Calculations on zinc blende ZnO with Li on 4.17% of the cation sites and Sc on 4.17% of the cation sites (stress-free, one quasi-random Zn44Li2Sc2O48 cell) with HSE06 on r2SCAN+rVV10 geometries (remark: this method missed its lab check) yield a calculated energy band gap (counting any defect levels) of 2.4 eV.
Calculations on the aqueous cleavage of the Si-O bond of Si(OSiH3)2(O⁻)-OSiH3 (a cluster model of SiO2 in an alkali) by HF with H3O⁺ (3 further explicit waters, etchant at 1 mol/L, its parts already together, associative path) with ωB97M-V/SMD//B3LYP-D4 (remark: this method missed its lab check; in ωB97M-V/SMD it lies below a neighboring minimum, so is no barrier from that side) yield a TS2 free energy referenced to the free reactants (H-transfer step, T = 25 °C) of -51.7 kJ mol⁻¹ and a free energy at 25 °C of the third activated complex (cleavage of the Si-O bond) with the separated reactants taken as zero of -50.1 kJ mol⁻¹.
Calculations on the reaction Ni(CH3CH(CH2)NCHCHNCH(CH3)CH3)* → Ni* + CH3CH(CH2)NCHCHNCH(CH3)CH3* on Al-terminated NiAl(100) with harmonic transition-state theory on RPBE//rev-vdW-DF2 yield a log10 k_fwd (s⁻¹) at 200 °C of 2.7, a log10 k_fwd (s⁻¹) at 300 °C of 4.5, a log10 k_fwd (s⁻¹) at 400 °C of 5.7 and a base-10 logarithm of the per-site reverse rate constant in s⁻¹ at 300 °C and unit coverages of 0.9.
With r2SCAN, we obtain for an O atom (bonded to 2 In, 1 Ga and 1 Zn; 3.81 Å from the defect) at an O vacancy with one H 3.2 Å away (charge -1; as H on metal; the missing O was bonded to 3 In and 1 Ga; the metals nearest to the vacant site are Zn at 1.4 Å, In at 1.8 Å, In at 2.3 Å, Ga at 3.0 Å and Ga at 3.5 Å) in low-density amorphous structure of InGaZnO4 at 5.53 grams per cubic centimetre (remark: not checked against measurements; a learned potential made the glass; metals trap two of the electrons, and in HSE06 such forms are almost never as stable as charge +1; includes a lasting rearrangement of the glass; without the cell's charged background, about 0.2 eV higher per unit of positive charge; with the core hole its sign may differ) an initial-state O 1s core-level binding energy shift relative to the O average in the defect-free film of 0.36 eV and an initial-state oxygen 1s core-electron binding energy minus that of the same atom without the defect of 0.14 eV.
Calculations on a pair made of a nitrogen-for-oxygen substitution and a nitrogen-for-oxygen substitution in cubic scandium(III) oxide (charge +2, C2 symmetry, atom: one of the defect's two N, with 1 N and 3 Sc as neighbours) with r2SCAN yield a highest local vibrational mode (LVM) frequency with only this atom allowed to move of 1047 cm^-1, a middle principal Einstein frequency of the atom with the rest of the lattice held fixed of 438 cm^-1 and a single-atom vibrational frequency in the softest direction with all other atoms frozen of 270 cm^-1.
With r2SCAN ΔSCF, we obtain for a pair made of an arsenic-for-silicon substitution and a boron-for-silicon substitution in 4H-silicon carbide (4H polytype, charge 0, on the Si site with 4 C at 1.88 to 1.89 Å and the Si site with 4 C at 1.89 to 1.90 Å, atom: As with 4 C at 1.93 to 1.94 Å, part of the defect) (remark: such values missed their lab check) an As 3d XPS chemical shift vs. As on the Si site (q = +1) of -0.51 eV, an As 3d initial-state CLS vs. As_Si (q = +1) of -0.50 eV and a final-state relaxation contribution to the As 3d BE shift (reference: As on the Si sublattice at charge +1) of -0.01 eV.
With HISS, we obtain for an interstitial N2 molecule in amorphous In-Ga-Zn oxide (In:Ga:Zn = 3:2:1) (remark: a learned potential made the glass; not checked against measurements; a lower hop is often missed; one hop doesn't show how mobile it is) a standard deviation across sites next to voids of the minimum single-jump diffusion barrier of N2 (q = 0) of 0.90 eV.
Calculations on a C atom (in C12H30HfN3; bonded to 2 H, N and C; one of 5 alike) of the adsorbed product of the step O-H* + Hf(NEt2)4 → O-Hf(NEt2)3* + HNEt2 on hydroxylated monoclinic HfO2(-111), with 2.3 terminal OH and 2.3 bridging OH per nm² (coverage 0.76 per nm²) with HSE06 ΔSCF on r2SCAN+rVV10 geometries (remark: not checked against measurements; the product may have lower forms) yield a core-level C 1s binding-energy shift (relative to C bonded to 2 H, N and C in gaseous Hf(NEt2)4, a mean over 8 such atoms) of -0.12 eV.
Calculations on a Si atom (bonded to 2 N and 2 C) of intact adsorbed SiMe2(NMe2)2 on clean β-Ga2O3(010) surface (θ = 0.73 nm⁻²) with HSE06 ΔSCF on r2SCAN+rVV10 geometries (remark: not checked against measurements; the surface is metastable, as it has a lower form; at best metastable, as a reacted form is lower) yield a Si 2p3/2 binding energy shift with respect to Si bound to 2 N and 2 C in gas-phase bis(dimethylamino)dimethylsilane of 2.16 eV.
With ωB97M-V//ωB97X-D3(BJ), we obtain for gaseous MgCp(NH3) (name: ammine(cyclopentadienyl)magnesium) (remark: not checked against measurements) an AIE of 4.57 eV.
Calculations on Zr–O bond cleavage in ZrF3-OZr(OH)3 (a cluster model of ZrO2) by OH⁻ in aqueous solution (extra explicit H2O: 3, etchant: 1 mol/L, reaction type: hydrolysis) with r2SCAN-D4/SMD//B3LYP-D4 (remark: this method missed its lab check; includes the metal's uptake of water; the metal may hold too few waters; forms with a further bridge, which can be much lower, were left out) yield a ΔG of the reactant complex vs. separated reactants (25 °C) of -155.0 kJ mol⁻¹ and an activation free energy ΔG‡ for breaking the Zr-O bond at 25 °C (referenced to infinitely separated reactants) of -97.1 kJ mol⁻¹.
Calculations on the polar Pca2₁ phase of HfO2 with 12.5 cat.% Ce ((001) film with εxx = εyy = 0% in the film plane, one Hf28Ce4O64 SQS supercell, homogeneous reversal via space group Pbcm, O atoms traversing the cation planes) with LDA (remark: not checked against measurements) yield an activation barrier for ferroelectric switching of 163.8 meV per formula unit, a relative energy of the reversed state (initial state = 0, dopants not redistributed) of -0.3 meV per formula unit and a ferroelectric polarization Ps along c, half of the total reversal 2P_s of 71.8 μC/cm2.
With HSE06//r2SCAN+rVV10, we obtain for the removal of one surface atom as SiF2(g) on initially bare Si(111), with adatoms and rest atoms (2×2), after adsorbing 11.7 F per nm² (1.53 nm² cell) (remark: not checked against measurements; a rebuilt layer, which a real surface needn't reach; an upper bound) an E_removal (easiest site found, any ligands from the surface) of 1.93 eV.
With ωB97M-V/SMD//B3LYP-D4, we obtain for the breaking of the Si-O bond in a cluster model of SiO2, SiF3-OSi(OH)3, on reaction with H3PO4 in the aqueous phase (1 further explicit water, etchant at 1 mol/L, associative path) (remark: this method missed its lab check) a gas-phase electronic contribution to ΔG‡ at 25 °C of -49.7 kJ mol⁻¹, a ΔΔG‡_solv (continuum model, 25 °C) of 29.0 kJ mol⁻¹, a zero-point component ΔE_ZPE of the Gibbs activation energy at 25 °C of 8.3 kJ mol⁻¹, a thermal enthalpy correction to ΔG‡ (excluding ZPE) at 25 °C of -4.1 kJ mol⁻¹ and a -TΔS term in the Gibbs free energy barrier at 25 °C of 62.5 kJ mol⁻¹.
Calculations on an O atom (neighbours Zn at 1.89 Å (which has 3 O), Zn at 1.95 Å (4 O), Zn at 2.10 Å (5 O), In at 2.19 Å (5 O)) in amorphous ternary oxide containing indium and zinc in a mole ratio of 1 to 5 (non-defective cell, melt-quench realization 6) with HSE06 ΔSCF on r2SCAN geometries (remark: not checked against measurements; a learned potential made the glass) yield an O 1s core-level shift (CLS) from the mean O binding energy in the pristine film of 0.11 eV.
Calculations on interstitial O in amorphous In2O3 (at a site where it rests at charge 0 as a peroxide ion, with O bonded to In at 2.16 Å, In at 2.22 Å, and O bonded to In at 2.11 Å, In at 2.33 Å, In at 2.53 Å) with HISS (remark: a learned potential made the glass; not checked against measurements, and a related check on crystals missed; a single hole may be bound too weakly; one site in one model) yield an effective two-electron correlation energy (U_eff) of -0.67 eV.